Simulation summary

compound & system & functional & remark & stable charge state q for EF anywhere in the Si0.75Ge0.25 band gap [e] \\
\hline
silicon vacancy near the interface between SiO2 and Si0.75Ge0.25(001) strained to the Si lattice & depth in Si0.75Ge0.25 = 3.3 Å relative to interface 2, first-shell neighbours 1×Ge, 3×Si & r²SCAN & one site in one model; shallow levels aren't counted; the defect moves or rebonds away from this site & -1 \\
interstitial H near the interface of HfO2/SiO2 on Si0.75Ge0.25(001) strained to Si & 0.4 Å into the Si0.75Ge0.25 from interface 4, the lower (001) face of Si0.75Ge0.25 against SiO2, bonded to 2 Si at charge +1, bonded to 1 Si at charge -1 & HSE & one site in one model; shallow levels aren't counted; its depth differs with its charge & -1 \\